DFT results

At the r2SCAN+rVV10 level, lithium magnesium indium oxide (LiMg₃InO₅) (No. 63) shows a shear modulus of 111 GPa and a Young's modulus of 270 GPa.
According to r2SCAN+rVV10, rubidium lithium selenide (RbLiSe) (No. 129) has a shear modulus of 14 GPa and a Young's modulus of 36 GPa.